Simulation summary

Compound	Space group	Case	Theory	Result
trigonal ordered Sc0.5Ga0.5N	No. 156	-	MACE-MPA-0 (machine-learned potential)	volume per atom 13.1 A^3/atom
spinel Cr2MgS4	-	under 5 GPa pressure	DFT (PBE)	Hill shear modulus 28.11 GPa; modulus of elasticity (Hill average) 77.36 GPa; elastic stiffness c11 123.9 GPa; elastic stiffness c12 93.82 GPa; elastic stiffness c44 42.65 GPa; maximum local spin moment 2.886 μB